{"formula": "α-cristobalite SiO2(101) carrying 4.9 Q3 silanols per nm², with 2.5 OH per nm² exchanged for Cl", "case": "lateral cell area of 1.63 nm²", "xc": "r²SCAN+rVV10", "highest occupied level of the slab (relative to vacuum) [eV]": -8.47, "lowest unoccupied level of the slab (relative to vacuum) [eV]": -1.75}